## the first intermediate in the aqueous cleavage of the Nb-N bond of NbO(OH)2-NHNbO(OH)2 (a cluster model of the oxidised surface of a nitride of Nb) by HF2⁻, 3 further explicit waters, etchant at 1 mol/L, a path on which the metal first binds the new group; at this point: with the bond whole and a new group other than water on the metal
B3LYP-D4/C-PCM results
internuclear distance of the scissile Nb–N bond to the leaving group: 2.189 Å
new-bond length d(Nb–F): 2.007 Å
bond angle between the newly attached and departing groups: 78 deg

## the first transition state in the aqueous cleavage of the Nb-N bond of NbO(OH)2-NHNbO(OH)2 (a cluster model of the oxidised surface of a nitride of Nb) by HF, 3 further explicit waters, etchant at 1 mol/L, a path on which the metal first binds the new group; at this point: Nb-F forms and H transfer
B3LYP-D4/C-PCM results
remark: the vibrations don't confirm a saddle
internuclear distance of the scissile Nb–N bond to the leaving group: 2.229 Å
length of the forming Nb–F bond: 3.219 Å
angle θ between the incipient bond and the bond to the leaving group (LG): 80 deg

## an intermediate of the gas-phase ligand exchange Nb(N(CH3)2)5 + AlH3 → NbH(N(CH3)2)4 + AlH2(N(CH3)2), singlet, with both the old and the new bonds
ωB97X-D3(BJ) results
r_Nb–N (bond cleaved in the reaction): 2.36 Å
Mayer bond order of the Nb–N bond broken in the reaction: 0.35
r_Al–H (bond cleaved in the reaction): 1.67 Å
Mayer bond order of the Al–H bond broken in the reaction: 0.55
Nb–H separation for the bond created by the reaction: 2.00 Å
MBO of the Nb–H bond that forms in the reaction: 0.35

## gaseous Nb(NtBu)F3⁺, doublet, cation of: (tert-butylimido)trifluoroniobium
ωB97X-D3(BJ) results
Nb–N interatomic distance: 1.830 Å
minimum center–ligand bond length r(Nb–F): 1.816 Å
maximum centre-to-ligand Nb–F distance: 1.825 Å
smallest angle subtended at niobium by two bonded fluorine atoms: 107 deg
maximum F-Nb-F angle: 116 deg
∠F–Nb–N: 107 deg